Calculations on Fe2MoO6 [P2_1/c, monoclinic] with r2SCAN+U yield an elastic shear modulus of 54 GPa and an E-modulus of 140 GPa.
Calculations on LaFe4Al8 [P1, triclinic] with DFT (r2SCAN) yield an elastic shear modulus of 76 GPa and an E-modulus of 184 GPa.